crystal & case & theory & remark & result \\
\hline
O-covered TiN(111) (1 ML O in the sites the next N layer would occupy), 1/3 of the O carrying H & reaction Ru(cymene)(chd) → C16H21Ru* + H* (by C-H scission; Ru(cymene)(chd) = (1,3-cyclohexadiene)(p-cymene)ruthenium), 0.93 nm² supercell & rev-vdW-DF2//r²SCAN+rVV10 & r2SCAN+rVV10 missed its lab check on barriers; crowded by its periodic images & surface reaction barrier starting from the adsorbed state 2.92 eV; TS energy relative to separated reactants 1.74 eV \\
W(110) (clean surface) & reaction SiH(NMe2)3 → Si(NMe2)3* + H* (SiH(NMe2)3 = tris(dimethylamino)silane) at a full inhibitor layer of aniline (bound by aniline → C6H6N* + ½ H2; 2.7 per nm²), less one molecule per cell,, cell footprint 1.48 nm², gas pressure set to 10 Pa & transition-state theory on rev-vdW-DF2//r²SCAN+rVV10 & not checked against measurements; with estimated vibrations & Arrhenius activation energy of the surface reaction starting from the adsorbed state at 250 °C 0.51 eV; log10 of the first-order rate constant for reaction of the adsorbed species, in s⁻¹, at 250 °C 5.4; log10 of the backward rate constant (s⁻¹) at 250 °C 8.8; decadic logarithm of the reaction probability per incident molecule at 250 °C -5.0 \\
amorphous HfO$_2$ surface bearing 6.7 OH groups per nm² & reaction O-H* + HfCl4 → O-HfCl3* + HCl at a full inhibitor layer of pinacolborane (bound by HBpin + H* → BC6H12O2* + H2; 3.3 per nm²), less one molecule per cell,, cell footprint 1.19 nm², gas pressure set to 10 Pa & transition-state theory on ωB97M-V//r²SCAN+rVV10 & not checked against measurements; one patch of a glass that a learned potential made; the rate leaves out the wait in a deeper state, so may be far too fast; with estimated vibrations & E$_a$ for desorption of the gaseous product (Arrhenius, 250 °C) 0.27 eV; base-10 logarithm of the product desorption rate constant in s⁻¹ at 250 °C 11.6 \\
Cu(111) (clean surface) & reaction HfCp2Me2 → HfC11H13* + CH3* (HfCp2Me2 = bis(cyclopentadienyl)dimethylhafnium) at a full inhibitor layer of 3-hexyne (bound by hexyne → C6H9* + ½ H2; 2.7 per nm²), cell footprint 1.48 nm², gas pressure set to 10 Pa & transition-state theory on r²SCAN+rVV10 & not checked against measurements; a higher saddle may lie on the way; a surface atom is drawn up, over an unknown barrier; an unconfirmed saddle; the product can fall back, so it assumes a further step that takes 1 s; with estimated vibrations & log₁₀ of the net reaction rate per surface site (s⁻¹) at 150 °C, side reactions ignored -47.2; log₁₀ of the net reaction rate per surface site (s⁻¹) at 250 °C, side reactions ignored -40.9; log₁₀ of the net reaction rate per surface site (s⁻¹) at 350 °C, side reactions ignored -36.6 \\
Ru(0001) (clean surface) & reaction Ru(EtCp)2 → C14H17Ru* + H* (by C-H scission; Ru(EtCp)2 = bis(ethylcyclopentadienyl)ruthenium) at a full inhibitor layer of 1,3-diisopropylimidazol-2-ylidene (bound by IiPr → C9H15N2* + ½ H2; 1.9 per nm²), 1.57 nm² supercell & r²SCAN+rVV10 & - & C–H distance of the forming or breaking bond in the activated complex 1.41 Å; H–Ru distance of the forming or breaking bond in the activated complex 2.34 Å; C–Ru distance of the forming or breaking bond in the activated complex 2.35 Å \\
amorphous SiO$_2$ surface bearing 4.1 OH groups per nm² & reaction [C8H17O3P]H* + Ru(EtCp)2 → [C8H17O3P]Ru(EtCp)* + EtCpH (Ru(EtCp)2 = bis(ethylcyclopentadienyl)ruthenium) at a full inhibitor layer of octylphosphonic acid (bound by OctPO3H2 + OH* → PC8H18O3* + H2O; 4.1 per nm²), less one molecule per cell,, cell footprint 1.45 nm², gas pressure set to 10 Pa & transition-state theory on rev-vdW-DF2//r²SCAN+rVV10 & not checked against measurements; a higher saddle may lie on the way; from a constrained structure, not a true saddle; one patch of a glass that a learned potential made; the reference layer relaxed to a lower form; the slab has a lower form; with estimated vibrations & Arrhenius activation energy of the surface reaction starting from the adsorbed state at 250 °C 3.06 eV; log10 of the first-order rate constant for reaction of the adsorbed species, in s⁻¹, at 250 °C -18.4; log10 of the backward rate constant (s⁻¹) at 250 °C 8.3 \\